First-principles data

Task: estimate the LAK result for neutral Sb on the As site (Sb$_{\mathrm{As}}$) (next to 1 Al and 3 Ga) in ordered Ga$_{0.5}$Al$_{0.5}$As$_{0.75}$Sb$_{0.25}$ (space group P3m1) (32-atom cell, from the pure elements) (remark: doubtful: it includes the strain energy of another functional's geometry).
Answer: ΔE$_f$ 0.85 eV

Q: What does DFT-r2SCAN give for a neutral Ti vacancy in Ti2NbAl3 (space group Cmmm) (36-atom cell, from the pure elements)?
A: The ΔE$_f$ is 2.35 eV.

Q: What does r2SCAN+D3(BJ)-ATM give for the neutral Al self-interstitial (Al$_{\mathrm{i}}$) in ordered In$_{0.25}$Ga$_{0.25}$Al$_{0.5}$P (space group Pmm2) (64-atom cell, from the pure elements) (remark: doubtful)?
A: The ΔE$_f$ is 3.20 eV.

Q: What does DFT-r2SCAN give for a neutral B monovacancy (V$_{\mathrm{B}}$) (site 2 of 3) in InB$_3$N$_4$ (space group P3m1) (32-atom cell, from the pure elements)?
A: The ΔE$_f$ is 6.49 eV.